{"compound": "Cu", "space_group": "Fm3̄m", "system": "Fe solute atom at an Cu lattice site, coherent TB on (111),", "method": "RPBE on r2SCAN geometries", "remark": "not checked against measurements", "E_seg at the site nearest the fault plane, negative for binding [eV]": 0.051, "segregation energy at the lowest-energy site near the fault (negative = bound) [eV]": 0.000}
{"compound": "isolated system of one neutral phosphorus atom and one neutral rhodium atom", "system": "lowest electronic state found, relative to the separated-atom limit", "method": "scalar-relativistic ωB97M-V", "remark": "not checked against measurements", "V(r = 0.2 Å) [eV]": 11994.9, "V(r = 0.25 Å) [eV]": 7353.7, "V(r = 0.3 Å) [eV]": 4849.6, "V(r = 0.35 Å) [eV]": 3378.9, "V(r = 0.4 Å) [eV]": 2385.3, "V(r = 0.45 Å) [eV]": 1702.5}
{"compound": "wurtzite Al₀.₆₇Sc₀.₃₃N doped with 16.7% Gd on the cation sites", "system": "zero external stress, single Al₂₄Sc₁₆Gd₈N₄₈ SQS cell, concerted ferroelectric switching via layered hexagonal geometry", "method": "DFT (LDA)", "remark": "not checked against measurements", "polarisation switching barrier [meV per formula unit]": 75.7, "total energy change on polarization reversal with the dopant configuration frozen [meV per formula unit]": 0.2}
{"compound": "H–O bond scission of OH* to H* + O* over Rh(111)", "method": "harmonic transition-state theory on r2SCAN+rVV10//rev-vdW-DF2", "remark": "the same calculation in rev-vdW-DF2 missed its lab check on barriers; the slab's lower magnetic state isn't used", "log10(kf/s⁻¹) at 200 °C": 3.1, "log10(kf/s⁻¹) at 300 °C": 4.8, "log10(kf/s⁻¹) at 400 °C": 6.1, "common logarithm of the rate constant of the back reaction in s⁻¹ per site, at 300 °C and unit coverages": 1.9}
{"compound": "SiHCl₃ adsorbed on F-terminated Si(100)-(2×1) with one F per dimer atom", "system": "coverage 0.85 per nm², reacted: split into SiHFCl2 (with F from the surface, unbound) and Cl (on Si), 1 Si-Cl bond opened", "method": "HSE06-D3//r2SCAN+rVV10", "remark": "not checked against measurements; other products may be lower", "adsorption energy of the reacted state relative to the gas-phase molecule (negative if exothermic) [eV]": -0.77}
{"compound": "gaseous TeH(SiH3)", "system": "name: hydrido(silyl)tellurium", "method": "PBE0-D3(BJ)//ωB97X-D3(BJ)", "remark": "not checked against measurements", "ionization energy without geometry relaxation [eV]": 8.66, "adiabatic ionisation potential (AIP) [eV]": 8.48, "electron affinity E(optimized neutral) − E(optimized anion) [eV]": 0.18, "E(neutral) − E(anion) at the anion's equilibrium geometry [eV]": 1.41}
{"compound": "gaseous Ta(SiCl3)Cl4", "system": "name: tetrachloro(trichlorosilyl)tantalum", "method": "r2SCAN-D4//ωB97X-D3(BJ)", "remark": "not checked against measurements", "ionization energy without geometry relaxation [eV]": 9.26, "adiabatic ionization energy (AIE) including structural rearrangement of the cation [eV]": 8.33, "E(neutral) − E(anion) with both at the neutral equilibrium geometry [eV]": 2.09, "electron affinity (adiabatic, anion rearranged) [eV]": 2.78, "VDE of the anion after isomerisation [eV]": 3.28}
{"compound": "gas-phase dissociation GaMe(NMe3)⁺ → Ga(NMe3) + CH3⁺", "method": "ωB97M-V//ωB97X-D3(BJ)", "remark": "not checked against measurements", "fragmentation energy at 0 K [eV]": 6.02}
{"compound": "am-Ga₂O₃", "system": "O atom (neighbours Ga at 1.90 Å (which has 5 O), Ga at 1.97 Å (3 O), Ga at 2.17 Å (5 O); 3.02 Å from the defect) at interstitial H (charge -1; as H on metal; nearest metals Ga at 1.5 Å, Ga at 2.3 Å, Ga at 3.0 Å, Ga at 3.4 Å and Ga at 3.5 Å)", "method": "r2SCAN ΔSCF", "remark": "not checked against measurements; a learned potential made the glass; usually not the lowest form at this charge; includes a lasting rearrangement of the glass; without the cell's charged background, about 0.2 eV higher per unit of positive charge", "XPS chemical shift ΔEb of the O 1s level relative to its mean in the defect-free film [eV]": -0.32}
{"compound": "low-density a-InGaZnO₄ (ρ = 4.75 g/cm³)", "system": "O atom (bonded to 2 In, 1 Ga and 1 Zn at 1.94 to 2.27 Å), quenched structure 7, no defects", "method": "r2SCAN with semicore states", "remark": "such values missed their lab check; a learned potential made the glass; the sign means little, as η is near 1", "¹⁷O NMR quadrupolar coupling parameter C_Q [MHz]": 2.53}
{"compound": "Mo₂N", "space_group": "I4₁/amd", "system": "W impurity, chemical potentials bounded by the elemental phases or spontaneous vacancy formation, competing compounds not considered", "method": "PBEsol on r2SCAN geometries", "remark": "not checked against measurements; the host's order may not be its lowest; the perfect host can distort, which makes this less sure; a lower, rearranged form of the interstitial may be missing; this route is in doubt", "activation energy for interstitial diffusion at equilibrium under Mo-rich conditions, referenced to the most stable site [eV]": 8.14, "activation energy for interstitial diffusion at equilibrium under N-rich conditions, referenced to the most stable site [eV]": 8.43}
{"compound": "bare Ru(0001)", "system": "HfI4 adsorbed on a full inhibitor layer of aniline (bound by aniline → C6H6N* + ½ H2; 1.9 per nm²), 1.57 nm² cell", "method": "rev-vdW-DF2//r2SCAN+rVV10", "remark": "not checked against measurements", "molecular E_ads, negative for exothermic adsorption [eV]": -1.67}
{"compound": "antipolar orthorhombic (Pbca) ZrO2 with Ge on 6.25% of the cation sites, with the dopants filling adjacent cation planes in turn, normal to the polar phase's c axis", "system": "Zr₃₀Ge₂O₆₄ supercell, zero stress", "method": "DFT (LDA)", "remark": "not checked against measurements", "short lattice constant of the pseudocubic cell [Å]": 4.971, "second-longest pseudocubic lattice parameter [Å]": 5.017, "pseudocubic long-axis length [Å]": 5.188}
{"compound": "gaseous ReO2", "system": "name: rhenium dioxide", "method": "PBE0-D3(BJ)//ωB97X-D3(BJ)", "ionization energy without geometry relaxation [eV]": 9.91}
{"compound": "the reaction CH2N* → CH2* + N* on Si-terminated IrSi(011) (axes b < a < c)", "method": "RPBE//rev-vdW-DF2", "activation energy from the adsorbed reactant [eV]": 2.18}
{"compound": "gaseous InClI⁺", "system": "singlet, cation of: chloroiodoindium", "method": "ωB97X-D3(BJ)", "ω_1 (harmonic, 4 modes in ascending order) [cm⁻¹]": 76, "ω_2 (harmonic, 4 modes in ascending order) [cm⁻¹]": 77, "ω_3 (harmonic, 4 modes in ascending order) [cm⁻¹]": 244, "ω_4 (harmonic, 4 modes in ascending order) [cm⁻¹]": 471}
{"compound": "methyl-functionalized amorphous SiO₂ (model of SiOCH) with 2.8 Si-CH₃/nm² and 1.4 OH/nm²", "system": "full inhibitor layer of (dimethylamino)dimethyl(3,3,3-trifluoropropyl)silane (bound by SiMe2(C2H4CF3)(NMe2) + H* → SiC5H10F3* + C2H7N), 1.45 nm² supercell, coverage of 0.7 molecules/nm²", "method": "r2SCAN+rVV10", "remark": "another form might fill its gaps; one patch of a glass that a learned potential made; the slab may have a lower form", "average length of the Si–O bonds anchoring the molecules to the surface [Å]": 1.64, "mean qB of the largest adsorbed fragment of each molecule [e]": 0.85, "change in the cell's dipole moment from the uninhibited surface (positive if its positive end points outward) [e Å]": 0.20}
{"compound": "gas-phase reaction [BaCl2]2 → 2 BaCl2", "method": "CCSD(T)//PBE0-D3(BJ)", "remark": "not checked against measurements", "heat of dissociation at 298 K [kJ/mol]": 234.9}
{"compound": "ZrO₂", "space_group": "P4₂/nmc", "system": "Ptᵢ", "method": "DD-RSH-CAM", "remark": "a lower state may be missing; spin-orbit coupling matters here, and is left out; less sure for a partly filled d or f shell; this method missed its lab check", "(4+/2+) transition level above the valence band [eV]": 3.14, "(4+/2+) transition level below the conduction band [eV]": 3.53, "(2+/0) transition level above the valence band [eV]": 4.11, "(2+/0) transition level below the conduction band [eV]": 2.55}
{"compound": "amorphous 2:1:1 indium-gallium-zinc oxide", "system": "O atom (neighbours Ga at 1.90 Å (which has 6 O), Zn at 2.02 Å (4 O), In at 2.12 Å (5 O), In at 2.29 Å (6 O)), quenched structure 3, no defects, broadening of 1 eV, energy axis shifted so the ZnO peak matches experiment", "method": "r2SCAN with half a core hole", "remark": "such values missed their lab check; a learned potential made the glass", "onset energy of the oxygen K-edge NEXAFS spectrum at the 0.25 Mb level [eV]": 531.71, "normalized first moment of the O K-edge XAS spectrum over 528–548 eV [eV]": 539.00, "X-ray absorption peak energy Ep (O K edge, 1st of 2 peaks) [eV]": 535.4, "O K-edge absorption peak energy (2nd of 2 peaks) [eV]": 539.7}
{"compound": "S in place of one Sc atom 4.9 Å below the Al/Sc-terminated Al3Sc(111) surface", "system": "S relaxes off the site", "method": "RPBE on rescaled rev-vdW-DF2 geometries", "remark": "the same calculation in rev-vdW-DF2 missed its lab check on pure metals", "substitution energy of S for Sc (S referenced to gas-phase H₂S minus H₂, Sc to solid Sc) [eV]": 2.77}
{"compound": "Si₄O₅N₂ in non-crystalline form", "system": "one NO molecule, at rest in the lowest-energy site of one cell, centered 2.6 Å from the nearest atom of the pristine glass, shortest contact N–O 2.75 Å", "method": "r2SCAN+rVV10", "remark": "a learned potential made the glass; the search can miss sites where the gas takes an electron or reacts", "overall charge on the molecule by Bader partitioning [e]": -0.02, "retained fraction of the free molecule's spin moment, m/m_free": 0.95, "molecular bond length [Å]": 1.161, "maximum atomic displacement of the glass [Å]": 0.11, "strain energy stored in the glass [eV]": 0.04}
{"compound": "antiperovskite La₃AlC", "system": "at the r2SCAN equilibrium geometry", "method": "DFT-PBEsol", "Sharvin conductance per unit area through the (001) plane [×10¹⁵ S/m²]": 0.327, "Sharvin conductance per unit area through the (110) plane [×10¹⁵ S/m²]": 0.328, "Sharvin conductance per unit area through the (111) plane [×10¹⁵ S/m²]": 0.336}
{"compound": "H-terminated Co(0001) with one H atom in every fcc hollow", "system": "reaction aniline → NHPh* + H* (by N-H scission), surface cell area 0.84 nm², p = 10 Pa", "method": "transition-state theory on r2SCAN+rVV10", "remark": "this method missed its lab check on sticking probabilities", "activation energy of the reaction from the adsorbed state, from the local Arrhenius slope at 250 °C [eV]": 1.94, "log10 of the frequency factor for reaction of the adsorbed molecule in s⁻¹ at 250 °C": 12.4, "log10 k_fwd (k_fwd in s⁻¹, adsorbed reactant) at 250 °C": -6.3, "common logarithm of the rate coefficient for the reverse process (per second) at 250 °C": 12.1, "log10 of the reactive uptake coefficient at 250 °C": -17.1}
{"compound": "SrCu₂Ge₂", "space_group": "I4/mmm", "system": "at the r2SCAN equilibrium geometry", "method": "LAK", "mean Fermi velocity vF [×10⁵ m/s]": 9.03}
{"compound": "cubic In₂O₃", "system": "Nᵢ, charge 0, spin 1/2, about C1 symmetry, nucleus: In with 5 O at 2.11 to 2.21 Å and 1 N at 2.40 Å, 2.4 Å from the atom with the most spin", "method": "PBEsol on HSE06 geometries", "remark": "the isotropic part lacks core polarization", "A_iso(¹¹⁵In) [MHz]": 320, "anisotropic ¹¹⁵In hyperfine interaction constant b (A∥ = a + 2b) [MHz]": 19.9}
{"compound": "HfZrO₄", "space_group": "Pc", "system": "N_{O}–V_{O}, polar orthorhombic phase, Hf and Zr in alternate (001) planes, charge +1, on the O site with 2 Hf at 2.04 to 2.13 Å and 1 Zr at 2.17 Å and the O site with 2 Hf at 2.13 to 2.25 Å and 2 Zr at 2.13 to 2.26 Å, atom: Zr with 5 O at 2.06 to 2.17 Å and 1 N at 2.13 Å, 2.1 Å from the defect", "method": "PBEsol ΔSCF on r2SCAN geometries", "remark": "such values missed their lab check, which had only other elements", "ΔBE(Zr 3d) vs. defect-free bulk [eV]": -0.24}
{"compound": "Ni/Si-terminated NiSi(111) with an adlayer of Si atoms", "system": "slab cell with a surface area of 1.16 nm²", "method": "rev-vdW-DF2", "remark": "lies above a mixture of thinner and denser layers in rev-vdW-DF2", "work function for an areal density of 3.5 adsorbates per nm² [eV]": 4.88, "layer-averaged Bader charge of the adsorbates at a surface density of 3.5 nm⁻² [e]": 0.10, "work function for an areal density of 5.2 adsorbates per nm² [eV]": 4.86, "layer-averaged Bader charge of the adsorbates at a surface density of 5.2 nm⁻² [e]": 0.12, "work function for an areal density of 7.8 adsorbates per nm² [eV]": 4.68, "layer-averaged Bader charge of the adsorbates at a surface density of 7.8 nm⁻² [e]": 0.05}
{"compound": "Ge", "system": "Au_{Ge}", "method": "DFT (r2SCAN)", "remark": "the spin is unsure", "number of unpaired electrons (q = +1)": 0.0, "number of unpaired electrons (q = 0)": 1, "number of unpaired electrons (q = -1)": 0.0, "Au site-projected magnetic moment inside the PAW augmentation sphere, defect charge 0 [μ_B]": 0.13}
{"compound": "P2* dissociation to 2 P* on Ir(211)", "method": "r2SCAN+rVV10//rev-vdW-DF2", "remark": "not checked against measurements; a pose with a barely broken bond is lower", "energy change of the surface reaction, each species adsorbed on its own [eV]": -1.64}
{"compound": "isolated system of one neutral cobalt atom and one neutral tin atom", "system": "lowest electronic state found, relative to the separated-atom limit", "method": "scalar-relativistic LDA", "remark": "not checked against measurements", "V(r = 1.3 Å) [eV]": 36.35, "V(r = 1.4 Å) [eV]": 21.68, "V(r = 1.5 Å) [eV]": 12.42, "V(r = 1.6 Å) [eV]": 6.462, "V(r = 1.8 Å) [eV]": -0.204, "V(r = 2 Å) [eV]": -2.869}
{"compound": "sapphire (Al₂O₃)", "system": "P_{Al}, charge -1, spin 1/2, about C3 symmetry, nucleus: P with 3 O at 1.88 to 1.90 Å, part of the defect and with the most spin", "method": "hybrid DFT (HSE06)", "remark": "the isotropic part lacks core polarization", "eigenvalue of A(³¹P) closest to zero [MHz]": 441, "³¹P hyperfine parameter Ayy (principal value of intermediate magnitude) [MHz]": -569, "³¹P HFC Azz (principal value of largest magnitude) [MHz]": -569}